Formula, Case, Functional, Remark, Result
bare Cu(111) surface, "reaction Ru(EtCp)2 → Ru(EtCp)* + EtCp* (Ru(EtCp)2 = bis(ethylcyclopentadienyl)ruthenium) at a full inhibitor layer of 1,2,4-triazole (bound by triazole → C2H2N3* + ½ H2; 5.4 per nm²), less one molecule per cell,, A = 1.48 nm², P = 10 Pa", transition-state theory on r2SCAN+rVV10, "not checked against measurements; a lower path may exist; a product has no bond to the surface, and might desorb; from a constrained structure, not a true saddle; the inhibitors move aside, over an unknown barrier; the product can fall back, so it assumes a further step that takes 1 s; with estimated vibrations", "log10 of the net rate per site in s⁻¹ at 150 °C, ignoring competing reactions -24.7; log10 of the net rate per site in s⁻¹ at 250 °C, ignoring competing reactions -22.4; log10 of the net rate per site in s⁻¹ at 350 °C, ignoring competing reactions -20.9"
"TiN(111) surface with a full O monolayer at bulk-continuation N sites, one in three O present as O-H", "reaction O-H* + Ru(PhEt)(Et-chd) → O-Ru(PhEt)(Et-chd·H)* (Ru(PhEt)(Et-chd) = (1-ethyl-1,4-cyclohexadiene)(ethylbenzene)ruthenium), A = 0.93 nm², P = 10 Pa", transition-state theory on rev-vdW-DF2//r2SCAN+rVV10, this method missed its lab check on sticking probabilities; a higher saddle may lie on the way; crowded by its periodic images; with estimated vibrations, "lg(k/s⁻¹) for the reaction starting from the adsorbed state, 250 °C -6.3"
a-HfO2 with a surface OH coverage of 6.7 per nm², "reaction [C2H5O]* + Hf(MeCp)2Me(OMe) → Me* + [C2H5O]Hf(MeCp)2(OMe) (Hf(MeCp)2Me(OMe) = methoxo(methyl)bis(methylcyclopentadienyl)hafnium) at a full inhibitor layer of ethanol (bound by EtOH + OH* → C2H5O* + H2O; 5.9 per nm²), less one molecule per cell,, slab cell with a surface area of 1.19 nm²", HSE06-D3(BJ)//r2SCAN+rVV10, not checked against measurements; one patch of a glass that a learned potential made, "energy of the adsorbed products relative to the separated reactants -0.81 eV; overall reaction energy, separated reactants to separated products 0.37 eV"
bare cubic-phase TaN(100) with a distortion, "reaction RuCpEt(CO)2 → RuC9H10O2* (in which its C bonds to the surface's N; RuCpEt(CO)2 = dicarbonyl(cyclopentadienyl)(ethyl)ruthenium), slab cell with a surface area of 1.54 nm²", RPBE//r2SCAN+rVV10, not checked against measurements; a structure isn't fully relaxed; its electronic state is in doubt; the ideal slab's distortion is peculiar to this cell, "ΔE_rxn (separated reactants → adsorbed products, surface annealed) -0.24 eV"
non-crystalline Si3N4 with 4.3 surface NH2 and 4.3 surface NH per square nanometer, "HfCl4 adsorbed on a full inhibitor layer of pinacolborane (bound by HBpin + H* → BC6H12O2* + H2; 1.7 per nm²), A = 1.16 nm², P = 10 Pa", transition-state theory on ωB97M-V//r2SCAN+rVV10, not checked against measurements; one patch of a glass that a learned potential made; the slab has a lower form; with estimated vibrations, "log₁₀ of the equilibrium fractional surface coverage of the undissociated molecule at 250 °C, reactions excluded 0.0"
bare Co(0001) surface, "bis(cyclopentadienyl)ruthenium adsorbed, slab cell with a surface area of 0.84 nm²", transition-state theory on optB88-vdW//r2SCAN+rVV10, not checked against measurements; crowded by its periodic images; the adsorbed molecule has a nearly broken bond, Arrhenius desorption activation energy of the intact molecule at 250 °C 1.26 eV; decadic logarithm of the molecular desorption rate constant in s⁻¹ at 150 °C 0.9; decadic logarithm of the molecular desorption rate constant in s⁻¹ at 250 °C 3.8; decadic logarithm of the molecular desorption rate constant in s⁻¹ at 350 °C 5.8; decadic logarithm of the molecular desorption rate constant in s⁻¹ at 450 °C 7.1
"Ru(0001), with a quarter layer of O in hcp hollows (2×2)", "reaction MoO2Cl2 → MoO2Cl* + Cl* at a full inhibitor layer of butanethiol (bound by BuSH → C4H9S* + ½ H2; 5.7 per nm²), 1.76 nm² cell, gas at 10 Pa", transition-state theory on rev-vdW-DF2//r2SCAN+rVV10, "not checked against measurements; from a constrained structure, not a true saddle; the inhibitors move aside, over an unknown barrier; the top may be a constrained point on the way into the layer; with estimated vibrations", "lg(k/s⁻¹) for the reaction starting from the adsorbed state, 400 °C -1.8"
a-SiO2 with a surface OH coverage of 4.1 per nm², "reaction O-H* + Ru(EtCp)2 → O-Ru(EtCp)* + EtCpH (Ru(EtCp)2 = bis(ethylcyclopentadienyl)ruthenium) at a full inhibitor layer of (dimethylamino)dimethyl(3,3,3-trifluoropropyl)silane (bound by SiMe2(C2H4CF3)(NMe2) + H* → SiC5H10F3* + C2H7N; 2.1 per nm²), less one molecule per cell,, A = 1.45 nm², P = 10 Pa", transition-state theory on r2SCAN+rVV10, not checked against measurements; one patch of a glass that a learned potential made; the slab has a lower form; with estimated vibrations, "EA (Arrhenius) for volatile product desorption at 250 °C 1.36 eV; log10(A_des / s⁻¹) for the gaseous product at 250 °C 20.5; lg(k_des/s⁻¹) for gaseous product desorption, T = 250 °C 7.4"
Si(100)-(2×1) with one Si–OH and one Si–H per dimer and all Si–OH sites along the same edge of the row, "reaction Ru(tmm)(CO)3 → Ru(tmm)(CO)2* + CO (Ru(tmm)(CO)3 = tricarbonyl(trimethylenemethane)ruthenium), A = 1.18 nm², P = 10 Pa", transition-state theory on rev-vdW-DF2//r2SCAN+rVV10, this method missed its lab check on sticking probabilities, "log10 of the net rate per site in s⁻¹ at 150 °C, ignoring competing reactions -15.0; log10 of the net rate per site in s⁻¹ at 250 °C, ignoring competing reactions -12.2; log10 of the net rate per site in s⁻¹ at 350 °C, ignoring competing reactions -10.3; log10 of the net rate per site in s⁻¹ at 450 °C, ignoring competing reactions -8.9"
"amorphous MoO3 with 4.1 OH per nm² (a model of molybdenum's native oxide), carrying the product of O-H* + Ru(EtCp)(dmpd) → O-Ru(EtCp)* + Hdmpd", "reaction Ru(EtCp)* + H2 → RuH* + EtCpH, 1.46 nm² cell, gas at 10 Pa", transition-state theory on HSE06-D3(BJ)//r2SCAN+rVV10, "not checked against measurements; from a constrained structure, not a true saddle; one patch of a glass that a learned potential made; the precursor's own reaction is doubtful; with estimated vibrations", "log10 of the net rate per site in s⁻¹ at 150 °C, ignoring competing reactions -24.2; log10 of the net rate per site in s⁻¹ at 250 °C, ignoring competing reactions -18.1; log10 of the net rate per site in s⁻¹ at 350 °C, ignoring competing reactions -14.0; log10 of the net rate per site in s⁻¹ at 450 °C, ignoring competing reactions -11.0"
wurtzite CoO(0001) with 5.7 bridging OH per nm² (a model of native cobalt oxide), "reaction HfCl4 → HfCl3* + Cl* at a full inhibitor layer of 3-hexyne (bound by hexyne + H* → C6H11*; 2.8 per nm²), less one molecule per cell,, slab cell with a surface area of 1.40 nm²", rev-vdW-DF2//r2SCAN+rVV10, not checked against measurements; this method nearly closes the oxide's gap, "TS energy relative to separated reactants -2.49 eV; activation barrier from the adsorbed state 0.11 eV; shift of the transition-state energy by the inhibitor, inhibited less uninhibited surface, each at its best site -0.14 eV; energy of the adsorbed products relative to the separated reactants -2.57 eV"
bare W(110), "tricarbonyl(cycloheptatriene)molybdenum adsorbed on a full inhibitor layer of aniline (bound by aniline → C6H6N* + ½ H2; 2.7 per nm²), 1.48 nm² cell", r2SCAN+rVV10, not checked against measurements, "molecular adsorption energy, E(surface + molecule) − E(surface) − E(molecule) -0.77 eV"
bare Pt(111) surface, "reaction [C4H7O]* + MoCl5 → Cl* + [C4H7O]MoCl4* at a full inhibitor layer of butanal (bound by butanal → C4H7O* + ½ H2; 5.4 per nm²), slab cell with a surface area of 1.67 nm²", optB88-vdW//r2SCAN+rVV10, not checked against measurements; an unconfirmed saddle; the reference layer relaxed to a lower form, TS energy relative to separated reactants 1.31 eV
hydroxylated (0001) face of hexagonal wurtzite ZnO with OH in bridging positions at 5.6 groups per nm², "reaction Ru(tmm)(CO)3 → RuC7H6O3* (in which the surface's O-H bond parts; Ru(tmm)(CO)3 = tricarbonyl(trimethylenemethane)ruthenium) at a full inhibitor layer of (dimethylamino)trimethylsilane (bound by SiMe3(NMe2) + H* → SiC3H9* + C2H7N; 2.8 per nm²), slab cell with a surface area of 1.44 nm²", optB88-vdW//r2SCAN+rVV10, not checked against measurements; the polar slab has an unscreened field, TS energy relative to separated reactants 1.36 eV; activation barrier from the adsorbed state 1.86 eV; energy of the adsorbed products relative to the separated reactants 1.10 eV
pristine NiAl(110), "bis(ethylcyclopentadienyl)ruthenium adsorbed on a full inhibitor layer of butanethiol (bound by BuSH → C4H9S* + ½ H2; 6.5 per nm²), slab cell with a surface area of 0.92 nm²", optB88-vdW//r2SCAN+rVV10, not checked against measurements; crowded by its periodic images, "molecular adsorption energy, E(surface + molecule) − E(surface) − E(molecule) -0.96 eV"
"4H-SiC(0001), with one OH on each top Si atom", "reaction O-H* + Hf(OtBu)4 → O-Hf(OtBu)3* + tBuOH (Hf(OtBu)4 = tetrakis(tert-butoxo)hafnium), 1.80 nm² cell", r2SCAN+rVV10, not checked against measurements; on the hexagonally stacked one of this polytype's two terraces, "overall reaction energy, separated reactants to separated products -1.53 eV"
bare Mo(110) surface, "reaction Al(iBu)3 → C12H26Al* + H* (by C-H scission; Al(iBu)3 = triisobutylaluminium) at a full inhibitor layer of butanethiol (bound by BuSH → C4H9S* + ½ H2; 5.9 per nm²), less one molecule per cell,, slab cell with a surface area of 1.54 nm²", optB88-vdW//r2SCAN+rVV10, not checked against measurements, energy of the adsorbed products relative to the separated reactants 0.02 eV
"non-crystalline RuO2 skin on Ru(0001) carrying 3.8 OH groups per nm² (native oxide of ruthenium, modelled)", "reaction O-H* + RuCp2 → O-Ru(C5H5)* + CpH (RuCp2 = bis(cyclopentadienyl)ruthenium), slab cell with a surface area of 1.57 nm²", RPBE//r2SCAN+rVV10, not checked against measurements; its electronic state is in doubt; one patch of a glass that a learned potential made, "energy of the adsorbed products relative to the separated reactants 1.44 eV; overall reaction energy, separated reactants to separated products 1.49 eV; reaction energy from the separated reactants to the separated products, with the surface annealed 0.96 eV; reaction energy for desorption of the gaseous product 0.05 eV"
a-Al2O3 with a surface OH coverage of 7.2 per nm², "reaction MoCl5 → MoCl4* + Cl* at a full inhibitor layer of FC6H4NH2 (bound by FC6H4NH2 + OH* → C6H5NF* + H2O; 3.6 per nm²), slab cell with a surface area of 1.11 nm²", HSE06-D3(BJ)//r2SCAN+rVV10, not checked against measurements; an unconfirmed saddle; one patch of a glass that a learned potential made; the slab has a lower form, "TS energy relative to separated reactants -0.13 eV; shift of the transition-state energy by the inhibitor, inhibited less uninhibited surface, each at its best site 1.83 eV"
"hydroxylated hexagonal La2O3(0001), with 10.0 OH per nm²", "reaction O-H* + HfCl4 → O-HfCl3* + HCl, 1.20 nm² cell, gas at 10 Pa", transition-state theory on HSE06-D3(BJ)//r2SCAN+rVV10, "r2SCAN+rVV10 missed its lab check on sticking probabilities; a higher saddle may lie on the way; includes a rearrangement of the surface; other bonds change too; the saddle may be that of another motion; the slab has a lower form; the surface has many forms, and lower ones may exist", "log10 of the net rate per site in s⁻¹ at 150 °C, ignoring competing reactions -3.7; log10 of the net rate per site in s⁻¹ at 250 °C, ignoring competing reactions 0.0; log10 of the net rate per site in s⁻¹ at 350 °C, ignoring competing reactions 2.5; log10 of the net rate per site in s⁻¹ at 450 °C, ignoring competing reactions 3.8"
"bare Mo(110) versus hydroxylated monoclinic HfO2(-111), with 2.3 terminal OH and 2.3 bridging OH per nm²", "initial uptake of Mo(CO)6 with no inhibitor, 10 Pa precursor partial pressure", transition-state theory on r2SCAN+rVV10 (no better than guessing on published processes), "this method missed its lab check on sticking probabilities; first steps on ideal surfaces, not a film's selectivity; the limits are for a further step that takes 1 s or no time; this approach missed its lab check on selectivity; uptake on Mo(110) may be too high", lower limit of log10 of the uptake rate on Mo(110) over that on crystalline HfO2 (150 °C) 2.4; lower limit of log10 of the uptake rate on Mo(110) over that on crystalline HfO2 (250 °C) 3.1; lower limit of log10 of the uptake rate on Mo(110) over that on crystalline HfO2 (350 °C) 3.5; upper limit of log10 of the uptake rate on Mo(110) over that on crystalline HfO2 (150 °C) 6.3; upper limit of log10 of the uptake rate on Mo(110) over that on crystalline HfO2 (250 °C) 8.5; upper limit of log10 of the uptake rate on Mo(110) over that on crystalline HfO2 (350 °C) 7.8
"amorphous TiO2 with 4.1 OH per nm², carrying the product of O-H* + RuCp2 → O-Ru(C5H5)* + CpH", "H2 adsorbed, 1.46 nm² cell", optB88-vdW//r2SCAN+rVV10, not checked against measurements; includes a rearrangement of the surface; one patch of a glass that a learned potential made, "molecular adsorption energy, E(surface + molecule) − E(surface) − E(molecule) -0.31 eV"
H-passivated Ge(100)-2×1 with each dimer atom bonded to one H, "reaction Ge-H* + MoCl5 → Ge-MoCl4* + HCl, slab cell with a surface area of 1.28 nm²", optB88-vdW//r2SCAN+rVV10, not checked against measurements, "energy of the adsorbed products relative to the separated reactants -0.89 eV; overall reaction energy, separated reactants to separated products -0.64 eV; reaction energy for desorption of the gaseous product 0.25 eV"
amorphous Ta2O5 with 4.7 OH per nm², "reaction Mo(MeCp)(CO)2(NO) → Mo(CO)2(NO)* + MeCp* (Mo(MeCp)(CO)2(NO) = dicarbonyl(methylcyclopentadienyl)(nitrosyl)molybdenum), 1.27 nm² cell", HSE06-D3(BJ)//r2SCAN+rVV10, not checked against measurements; one patch of a glass that a learned potential made; the slab has a lower form, "ΔE_rxn (separated reactants → adsorbed products, surface annealed) -0.47 eV"
bare C54-TiSi2(001), "reaction Hf(NMe2)4 → C8H23HfN4* + H* (by C-H scission; Hf(NMe2)4 = tetrakis(dimethylamido)hafnium) at a full inhibitor layer of trimethoxy(propyl)silane (bound by Si(nPr)(OMe)3 → SiC5H13O2* + CH3O*; 1.3 per nm²), 1.57 nm² cell, gas at 10 Pa", transition-state theory on optB88-vdW//r2SCAN+rVV10, not checked against measurements; an unconfirmed saddle; the slab has a lower form; with estimated vibrations, "Ea(from adsorbed state, 250 °C) in the Arrhenius rate law 0.88 eV; lg(k/s⁻¹) for the reaction starting from the adsorbed state, 250 °C -0.4; log10(k_−1/s⁻¹) for the reverse step at 250 °C 12.0; log10 of the reactive sticking coefficient at 250 °C -10.8"